orthorhombic BiSbO4 (space group Cmcm); r²SCAN; formation energy from the elements -1.4 eV/atom